La2MoAl8 (space group P4/mmm) | MACE-MPA-0 (machine-learned potential) | lowest optical phonon frequency at Γ (imaginary shown as negative): 83.76 1/cm
Co3NiB2 (space group Fmm2) | GGA-PBE | V/N: 8.7 Å³ per atom
Mn5FeSn2 (space group Amm2), ε_biax = +1.2% in the (010) plane | GGA-PBE | V/N: 14.0 Å³ per atom
Cd5S4Se (space group R3m), at 2 GPa | vdW-DF-C09 | mh* (harmonic average over directions): 0.330 m0
Hf4WC5 (space group R-3m), +1.6% uniaxial strain parallel to [0001] | GGA-PBEsol | DOS within ~0.2 eV of EF: 0.195 states/eV per atom | E(ε) − E(0): 4.122 meV atom⁻¹ | uniaxial stress (+ tensile, − compressive): 7.206 GPa
ordered In0.5Ga0.5AlO3 (space group R3), -1.2% uniaxial strain parallel to [0001] | SevenNet-l3i5 (machine-learned potential) | E(ε) − E(0): 1.225 meV atom⁻¹ | uniaxial stress (+ tensile, − compressive): -3.234 GPa
SrCo2As2 (space group I4/mmm) | GGA-PBEsol | net spin moment: 0.18 μB per atom
CuAlGaSe4 (space group I-4) | GGA-PBEsol | DOS within ~0.2 eV of EF: 0.681 states/eV per atom
Cs2AgCrCl6 (space group P-3m1) | r²SCAN | max. atomic spin moment ms: 2.831 μ_B
Ta (tantalum metal) (space group Im-3m) | WC | D(EF): 1.284 states/eV per atom | average band velocity magnitude at EF: 6.385 10⁵ m/s
cubic strontium hafnium oxide (space group Pm-3m) | LDA | calculated E_gap: 3.65 eV; vs experiment: band gap = 6.1 eV (cubic perovskite)
GeBiSbSe4 (space group R3m), -0.75% biaxial strain in the (0001) plane | LDA | V/N: 23.5 Å³ per atom